Simulation summary

Formula	Case	Method	Remark	E$_b$ (positive = bound) vs. 2 isolated interstitial H atoms 2.1 Å into a-Al$_2$O$_3$, E$_F$ at the CBM of a-Al$_2$O$_3$ [eV]
V_O with 2 added H near the a-Al$_2$O$_3$/a-SiO$_2$ interface	2.6 Å from interface 1 on the amorphous Al$_2$O$_3$ side	r2SCAN	one site in one model; not checked against measurements	0.02